At the r2SCAN level, a Cu atom occupying a Si lattice site in CN₄Si₂ in Aea2, No. 41 shows a nearest-neighbour distance dNN of Cu (neighbour: C), charge +2 of 1.90 Å, a Cu displacement from the ideal lattice site, charge state +2 of 1.54 Å, a nearest-neighbour distance dNN of Cu (neighbour: C), charge +1 of 1.81 Å, a Cu displacement from the ideal lattice site, charge state +1 of 1.50 Å, a nearest-neighbour distance dNN of Cu (neighbour: N), charge 0 of 1.85 Å and a Cu displacement from the ideal lattice site, charge state 0 of 0.17 Å.
At the HSE06 on r2SCAN+rVV10 geometries level, 2H-MoTe₂:As (P63/mmc, 6.25% Te-site substitution, [As] = 1.6×10²¹ cm⁻³) (layered bulk crystal, periodic neutral dopants, pristine r2SCAN+rVV10 cell, no SOC) (remark: not checked against measurements; its carriers are neither clearly free nor bound; the valence band edge is ill-defined) shows an energy of the lowest VBM-derived level in the doped crystal relative to the undoped VBM of -0.406 eV, a VBM spectral weight (lowest split component) of 38 %, a doping shift ΔEv of the second-lowest-energy component of the split VB edge of 0.603 eV and a spectral weight in the next-to-lowest level arising from valence band edge splitting of 57 %.